According to PBEsol+SOC, Fe2ZnAl (#119) has a DOS within ~0.2 eV of E_F of 0.713 states/eV per atom, a highest spin magnetic moment among all atomic sites of 2.255 μB and a highest atom-resolved orbital moment m_L in absolute value of 0.085 μB.
According to HSEsol, a (110) film of MoPtPd (~11 Å thick, indexed on the ordered crystal's axes, outermost Pd replaced by Ag) has a DOS within ~0.2 eV of E_F of 0.451 states/eV per atom.
At the DFT (LDA) level, a (110) film of niobium monoxide (roughly 10 Å in thickness, outermost Nb sites occupied by Ta) shows a DOS within ~0.2 eV of E_F of 0.606 states/eV per atom.
At the hybrid DFT (HSE06) level, Zr2WVC4 (R3m) shows a DOS within ~0.2 eV of E_F of 0.245 states/eV per atom.
At the DFT-PBEsol level, the Mg5Rh6Bi(010) surface (#65) (19.8 Å thick film) shows a DOS within ~0.2 eV of E_F of 0.425 states/eV per atom.
At the hybrid DFT (HSE06) level, the (10-10) surface of In5Bi (R32) (9.9 Å film) (remark: doubtful: the cells may differ in a second way, such as a distortion that only some of them made, so their differences needn't come from the stated change) shows a DOS within ~0.2 eV of E_F of 0.310 states/eV per atom.
At the PBEsol+D3(BJ) level, arsenic (#164) shows a DOS within ~0.2 eV of E_F of 0.147 states/eV per atom.
At the HISS level, Pt4Cu5 (#139) shows a DOS within ~0.2 eV of E_F of 0.389 states/eV per atom.
At the hybrid DFT (HSE06) level, the Fe4PdNi5(110) surface (#47) (4.1 Å thick film) shows a DOS within ~0.2 eV of E_F of 0.246 states/eV per atom, a spin polarisation in the vicinity of the Fermi level of -7.68 % and a highest spin magnetic moment among all atomic sites of 3.445 μB.
According to r²SCAN+SOC, the (001) surface of SrIrIn2 (Cmcm) (16.1 Å film) has a DOS within ~0.2 eV of E_F of 0.520 states/eV per atom.
At the rev-vdW-DF2 level, B2 ScPt shows a DOS within ~0.2 eV of E_F of 0.596 states/eV per atom and an average electron speed at the Fermi level of 7.502 10⁵ m/s.
At the v2-sregTM level, the Ta9Nb2(100) surface (#12) (7.7 Å thick film) shows a DOS within ~0.2 eV of E_F of 1.214 states/eV per atom.
At the hybrid DFT (HSE06) level, the Mg2Rh3Si(010) surface (#65) (6.3 Å thick film) shows a DOS within ~0.2 eV of E_F of 0.196 states/eV per atom.
At the DFT (r2SCAN) level, the Ni4ZnO5(001) surface (#71) (7.3 Å thick film) (remark: not the ground state) shows a DOS within ~0.2 eV of E_F of 0.287 states/eV per atom, a spin polarisation in the vicinity of the Fermi level of -45.19 % and a highest spin magnetic moment among all atomic sites of 1.629 μB.
At the DFT (LDA) level, the Ti5Se4(101) surface (#87) (9.7 Å thick film) shows a DOS within ~0.2 eV of E_F of 0.986 states/eV per atom.
According to r²SCAN+SOC, the TaV2W3(101) surface (#123) (11.8 Å thick film) has a DOS within ~0.2 eV of E_F of 0.797 states/eV per atom.